DFT (PBEsol) predicts that ordered Ti0.75Zr0.25Si2 (space group Cm) has a ⟨d⟩ from the Zr site to its 10 NNs of 2.724 Å.

DFT (PBE) predicts that ZrPt2CoSi4 (space group Pm) has a ⟨d⟩ from the Zr site to its 10 NNs of 2.873 Å.

DFT (r2SCAN) gives ordered ZrGe0.5Si1.5 (space group C2) a ⟨d⟩ from the Zr site to its 10 NNs of 2.860 Å.